Computed values

Compound; Space group; Case; Functional; Remark; Isotropic ⁶⁷Zn hyperfine coupling a [MHz]; Axial ⁶⁷Zn hyperfine coupling b (A∥ = a + 2b) [MHz]
C; Fd-3m; Zn on C's site, charge +1, spin 3/2, about Td symmetry, nucleus: Zn with 4 C at 1.82 Å, part of the defect, 1.82 Å from the atom with the most spin; r2SCAN on HSE06 geometries; the isotropic part lacks core polarization; -44.8; 0.00
aluminum nitride; -; Ga on the Al site adjacent to Zn on the Al site, charge 0, spin 1/2, about Cs symmetry, nucleus: Zn with 4 N at 1.96 to 2.21 Å, part of the defect, 2.21 Å from the atom with the most spin; r2SCAN on HSE06 geometries; the isotropic part lacks core polarization; -41.2; 9.21